Computed values

TeO₂ (amorphous), reaction Te-O + NH3 → Te-NH2 + H-O of one molecule with one Te-O bond, at the bond with the lowest transition state found by r²SCAN+rVV10 (remark: barely checked against measurements; a learned potential made the glass; probably about 0.2 eV too low, to judge by coupled cluster on molecules) => activation barrier (from the molecule's lowest state beside the bond) 0.57 eV
otherwise H-covered Si(110), reaction SiHCl3(g) → SiCl3* + H* (dissociative adsorption) at two top atoms that face each other across a trough (bare Si and bare Si), 1.25 nm² cell by RPBE//r²SCAN+rVV10 (remark: r2SCAN+rVV10 missed its lab check on barriers) => activation barrier (from the adsorbed state) 0.37 eV, transition-state energy (relative to the separated reactants) 0.65 eV, reverse barrier 2.16 eV, overall barrier (largest rise from any state to a later one) 0.65 eV
hydroxylated α-cristobalite SiO₂(101) with 4.9 single silanols per nm², reaction O-H* + Ni(EtCp)2 → O-Ni(EtCp)* + EtCpH (first ligand exchange), 1.63 nm² cell by HSE06-D3(BJ)//r²SCAN+rVV10 (remark: r2SCAN+rVV10 missed its lab check on barriers; a higher saddle may lie on the way) => activation barrier (from the adsorbed state) 0.95 eV, transition-state energy (relative to the separated reactants) 0.05 eV, reverse barrier (from the adsorbed products) 0.49 eV, overall barrier (largest rise from any state to a later one, desorption included) 1.04 eV
hydroxylated monoclinic HfO2(-111), with 2.3 terminal OH and 2.3 bridging OH per nm², reaction O-H* + Fe(iPr-amd)2 → O-Fe(iPr-amd)* + HiPr-amd (first ligand exchange; iPr-amd = N,N'-diisopropylacetamidinato), 1.31 nm² cell by ωB97M-V//r²SCAN+rVV10 (remark: r2SCAN+rVV10 missed its lab check on barriers; crowded by its periodic images) => activation barrier (from the adsorbed state) 0.64 eV, transition-state energy (relative to the separated reactants) -1.63 eV, reverse barrier (from the adsorbed products) 0.95 eV
amorphous H₁₂Si₁₀₈ (a-Si:H, 10 at.% H), reaction Si-H + NH3 → Si-NH2 + H2 of one molecule with one Si-H bond, at the bond with the lowest transition state found by r²SCAN+rVV10 (remark: barely checked against measurements; a learned potential made the glass; probably about 0.2 eV too low, to judge by coupled cluster on molecules) => activation barrier (from the molecule's lowest state beside the bond) 0.81 eV
ZnSnO₃ (amorphous), reaction Zn-O + H2O → Zn-OH + H-O of one molecule with one Zn-O bond, at one 2.06 Å bond picked as typical, with the attacked Zn bonded to 4 O, and the leaving O to 3 Zn and 1 Sn at angles of 86°, 109° and 118° to the bond by r²SCAN+rVV10 (remark: barely checked against measurements; a learned potential made the glass; other bonds change too; probably about 0.2 eV too low, to judge by coupled cluster on molecules; the search is unsure in glasses with a metal; includes the molecule's move from another atom, where it may react more easily) => activation barrier (from the molecule's lowest state beside the bond) 0.27 eV
clean AlN(0001̄)-(2×2) with Al adatoms, reaction GaCl3(g) → GaCl2* + Cl* (dissociative adsorption; GaCl2 goes to the N rest atom and Cl to the Al adatom) at an adatom and the nearest rest atom (bare Al and bare N), 1.00 nm² cell by RPBE//r²SCAN+rVV10 (remark: r2SCAN+rVV10 missed its lab check on barriers) => activation barrier (from the adsorbed state) 0.24 eV, transition-state energy (relative to the separated reactants) -3.66 eV
clean (100) surface of MgO, reaction WF6 → WF5* + F* (dissociative adsorption), 1.41 nm² cell by rev-vdW-DF2//r²SCAN+rVV10 (remark: r2SCAN+rVV10 missed its lab check on barriers) => activation barrier (from the adsorbed state) 1.19 eV, transition-state energy (relative to the separated reactants) -0.58 eV, reverse barrier 2.15 eV